Calculated properties

We ran RPBE on the (100) orthorhombic In₂PBr surface (space group Pmn2₁, #31) (4.1 Å film) and found that its conduction band minimum below the vacuum level is 4.20 eV. We ran RPBE on the (11-20) rhombohedral Sn₂AsI surface (space group R-3m, #166) (4.2 Å film) and found that its conduction band minimum below the vacuum level is 3.34 eV. We ran vdW-DF-cx on a 2D sheet of monoclinic yttrium lutetium chloride (YLuCl₆) (space group C2, #5) (1 layer) and found that its conduction band minimum below the vacuum level is 3.18 eV. We ran optB88-vdW on the (0001) surface of trigonal tin oxide (SnO₂) (space group P3₂21, #154) (6.4 Å film) (remark: doubtful: this method may have relaxed the cell to another structure than the given one) and found that its conduction band minimum below the vacuum level is 6.10 eV. Experiment gives SnO2 (P42/mnm) an electron affinity of 4.9 eV. When the (001) surface of monoclinic manganese tungsten oxide (MnWO₄) (space group P2/c, #13) (10.0 Å film) is calculated with DFT (PBE), the conduction band minimum below the vacuum level is 4.14 eV. When a 2D sheet of rhombohedral BiSbTe₃ (space group R3m, #160) (2 layers) is calculated with DFT-LDA, the conduction band minimum below the vacuum level is 4.65 eV. When a 2D sheet of 2H-PbI₂ (4 layers) is calculated with HSE06@PBE, the conduction band minimum below the vacuum level is 3.65 eV. We ran PW91 on the (010) orthorhombic Ti₂N₂O surface (space group Cmc2₁, #36) (9.1 Å film) and found that its conduction band minimum below the vacuum level is 2.41 eV.